revTPSS predicts that Mg2Al [Cmcm] (remark: doubtful) has a mean density of states in a window of roughly ±0.2 eV centred on EF of 0.464 states/eV per atom.
HSE06 predicts that tetragonal Pd6NiBi [P4/mmm, tetragonal] (+2% uniaxial strain along [001]) has a mean density of states in a window of roughly ±0.2 eV centred on EF of 0.416 states/eV per atom, a degree of spin polarisation around EF of -36.21 % and a maximum local spin moment of 1.545 μ_B.
WC+SOC gives cubic MgPtNiIn [F-43m, cubic] (at 4 GPa) a mean density of states in a window of roughly ±0.2 eV centred on EF of 0.500 states/eV per atom and a Fermi-surface average of vF of 6.636 10⁵ m/s.
vdW-DF3-opt1 predicts that tetragonal YScAu2Cd2 [P4/mmm, tetragonal] has a mean density of states in a window of roughly ±0.2 eV centred on EF of 0.482 states/eV per atom.
TM gives Sr4PdAu3 [Pmm2] (+0.75% uniaxial strain along [001]) (remark: doubtful) a mean density of states in a window of roughly ±0.2 eV centred on EF of 0.499 states/eV per atom.
r²SCAN predicts that tetragonal Sc2PtAl4Pb2 [I4/mmm, tetragonal] has a mean density of states in a window of roughly ±0.2 eV centred on EF of 0.361 states/eV per atom.
WC gives Cu2SnS3 [P-3m1] (on the lattice of Cd2SnS3) a mean density of states in a window of roughly ±0.2 eV centred on EF of 0.210 states/eV per atom.
PBEsol gives orthorhombic RuIrCo [Pmm2, orthorhombic] a mean density of states in a window of roughly ±0.2 eV centred on EF of 1.290 states/eV per atom, a degree of spin polarisation around EF of 2.83 % and a maximum local spin moment of 0.753 μ_B.
r²SCAN predicts that Y4PtAl3 [Pmm2] (-3% biaxial strain in the (010) plane) has a mean density of states in a window of roughly ±0.2 eV centred on EF of 0.727 states/eV per atom, an energy difference ΔE with respect to the unstrained lattice of 16.78 meV per atom and a ⟨σ∥⟩ (tension positive) of -3.976 GPa.
PBEsol gives tetragonal CaSc2Pt3 [P4/mmm, tetragonal] (-3% uniaxial strain along [001]) a mean density of states in a window of roughly ±0.2 eV centred on EF of 0.543 states/eV per atom, an energy difference ΔE with respect to the unstrained lattice of 5.608 meV per atom and a uniaxial stress (+ tensile, − compressive) of -3.539 GPa.
optB88-vdW gives rhombohedral Zr6W [R-3, rhombohedral] a mean density of states in a window of roughly ±0.2 eV centred on EF of 1.251 states/eV per atom.
SOGGA11 predicts that Tl2MnF5 [P4/mmm] has a mean density of states in a window of roughly ±0.2 eV centred on EF of 0.194 states/eV per atom, a degree of spin polarisation around EF of 100 % and a maximum local spin moment of 3.638 μ_B.